{"compound": "amorphous SiOCN with 11 at.% H (Si40O40N18C10H14 model)", "system": "reaction Si-C + CH3OH → Si-OCH3 + H-C of one molecule with one Si-C bond, one typical bond, r = 1.84 Å, θ(Si–C–X) = 105°/109°/114°, nearest neighbors of attacked Si: 1 O and 3 C, of leaving C: 2 H and 2 Si", "method": "r²SCAN+rVV10", "remark": "not checked against measurements; the glass is a bond-switching model", "energy of the molecule beside the bond before it reacts (relative to the free gas and the empty glass) [eV]": -0.81}
{"compound": "non-crystalline TiSi2O6", "system": "reaction Si-O + H2O → Si-OH + H-O of one molecule with one Si-O bond, one scissile bond (1.61 Å, chosen for a low TS), attacked Si center bound to 4 O, leaving-group O to 1 Si and 2 Ti at 111° and 138° to the scissile bond", "method": "r²SCAN+rVV10", "remark": "not checked against measurements; a learned potential made the glass; other bonds change too; the search is unsure in glasses with a metal; counted from a lower form of the glass", "energy of the molecule beside the bond before it reacts (relative to the free gas and the empty glass) [eV]": -1.14}